1. La3NTeSe (P21/m), (110) surface, 11.4 Å film: DFT (r2SCAN) E_surf 0.7 J/m²
2. Y3Co (Pnma), (001) surface, 9.3 Å film: hybrid DFT (HSE06) (remark: doubtful: it includes the strain energy of another functional's geometry) E_surf 1.1 J/m²
3. (010)-oriented Ag2Te2S surface (C2/m), 6.4 Å thick film: hybrid DFT (HSE06) (remark: doubtful: it includes the strain energy of another functional's geometry) E_surf 0.3 J/m²
4. HfIrSn (F-43m), (110) surface, 11.1 Å film: DFT (r2SCAN) E_surf 1.7 J/m²
5. (001)-oriented AuSn surface (Pnma), 5.6 Å thick film: DFT (r2SCAN) E_surf 0.5 J/m²
6. Y4Al2O (I4/mmm), (100) surface, 6.8 Å film: MACE-MPA-0 (machine-learned potential) E_surf 0.9 J/m²
7. (110)-oriented Rb2KCoH6 surface (Fm-3m), 8.8 Å thick film: hybrid DFT (HSE06) E_surf 0.4 J/m²
8. (100)-oriented V8Cr surface (I4/mmm), 4.4 Å thick film: DFT (LDA) (remark: doubtful: it includes the strain energy of another functional's geometry) E_surf 2.9 J/m²
9. AgCu2GaS4 (Pmn21), (010) surface, 12.7 Å film: DFT (r2SCAN) E_surf 0.5 J/m²
10. Sc2CrC2 (C2/m), (001) surface, 11.0 Å film: DFT (PBEsol) E_surf 2.2 J/m²
11. TaNbMoP3 (Cm), (010) surface, 8.2 Å film: AM05 (remark: doubtful: it includes the strain energy of another functional's geometry) E_surf 2.7 J/m²
12. (010)-oriented CsZnAs surface (C2/m), 6.3 Å thick film: r2SCAN+SOC (remark: doubtful: it includes the strain energy of another functional's geometry) E_surf 0.4 J/m²
13. Ti2InN (P63/mmc), (11-20) surface, 6.1 Å film: hybrid DFT (HSE06) (remark: doubtful: it includes the strain energy of another functional's geometry) E_surf 1.8 J/m²
14. (001)-oriented AuCu2 surface (I41/amd), 23.0 Å thick film: hybrid DFT (HSE06) (remark: doubtful: it includes the strain energy of another functional's geometry) E_surf 1.1 J/m²
15. AgGaO2 (Pna21), (100) surface, 5.5 Å film: DFT (PBEsol) E_surf 0.8 J/m²
16. (110)-oriented Nb5Mo3 surface (P4/mmm), 9.1 Å thick film: SevenNet-0 (machine-learned potential) E_surf 2.4 J/m²
17. Cd2ZnTe3 (C2), (100) surface, 13.5 Å film: DFT (r2SCAN) E_surf 0.3 J/m²
18. FrLiZnPo2 (I-4m2), (100) surface, 9.1 Å film: SG4 (remark: doubtful: it includes the strain energy of another functional's geometry) E_surf 0.3 J/m²
19. Ca2PtAu (Amm2), (010) surface, 3.9 Å film: DFT (r2SCAN) E_surf 0.9 J/m²
20. (100)-oriented ordered Sc0.2In0.8N surface (I4/m), 3.6 Å thick film: DFT (PBEsol) E_surf 1.3 J/m²
21. (010)-oriented R-Nb2O5 surface, 9.6 Å thick film: HSE03 (remark: doubtful: it includes the strain energy of another functional's geometry) E_surf 0.8 J/m²
22. (11-20)-oriented ordered LiBa0.5Ca0.5P surface (P-3m1), 11.0 Å thick film: hybrid DFT (HSE06) E_surf 0.7 J/m²
23. (11-20)-oriented PdNi5 surface (P-3m1), 7.6 Å thick film: hybrid DFT (HSE06) (remark: doubtful: it includes the strain energy of another functional's geometry) E_surf 1.5 J/m²
24. (010)-oriented CoSn4 surface (Ccce), 23.0 Å thick film: DFT (r2SCAN) (remark: doubtful: this method may have relaxed the cell to another structure than the given one) E_surf 0.5 J/m²
25. V8W (I4/mmm), (101) surface, 11.3 Å film: PET-OMat-S (machine-learned potential) E_surf 2.6 J/m²
26. (100)-oriented BaUTe4 surface (C2/m), 6.1 Å thick film: PBEsol+SOC E_surf 0.4 J/m²
27. Mg2Pd2In3 (C2/m), (100) surface, 9.1 Å film: DFT (r2SCAN) E_surf 0.9 J/m²
28. (010)-oriented Nb2IrPdSi2 surface (Pmc21), 22.0 Å thick film: vdW-DF3-opt1 (remark: doubtful: it includes the strain energy of another functional's geometry) E_surf 2.9 J/m²
29. (100)-oriented Sr3AsBi surface (Pmmn), 7.2 Å thick film: hybrid DFT (HSE06) E_surf 0.7 J/m²
30. (100)-oriented Co2Cu5 surface (Immm), 6.1 Å thick film: MS0 (remark: doubtful: it includes the strain energy of another functional's geometry) E_surf 1.9 J/m²
31. (100)-oriented K2TlPO4 surface (Imm2), 5.7 Å thick film: MACE-MPA-0 (machine-learned potential) E_surf 0.3 J/m²
32. (100)-oriented ordered GaP0.4Sb0.6 surface (Imm2), 8.3 Å thick film: hybrid DFT (HSE06) E_surf 0.6 J/m²